Simulation summary

Within LAK on r²SCAN geometries, an O atom (neighbours Zn at 1.90 Å (which has 4 O), In at 2.09 Å (5 O), In at 2.10 Å (6 O); 2.92 Å from the defect) at an O vacancy (charge +1; the missing O was bonded to 2 In and 1 Zn; nearest metals In at 2.1 Å, In at 2.1 Å, Zn at 2.7 Å, Zn at 3.6 Å and Zn at 3.7 Å) in InGaZnO$_4$ (amorphous, low density, 5.53 g/cm³) (remark: a learned potential made the glass; it may ionize in a larger cell; this form is never the stable one in HSE06) is found to have an integrated s spin density within the atom's PAW sphere of 0.007 electrons and a p contribution to the atom's net spin in its projector augmented-wave (PAW) sphere of 0.037 electrons.